According to GGA-PBEsol, TaSi2 [P6222, hexagonal] (C40 phase, pure shear stress on the (11-20) plane in the [0001] direction) (remark: the same calculation in r2SCAN missed its lab check) has a theoretical strength in shear τ_th (first local maximum of the Cauchy stress) of 21.5 GPa.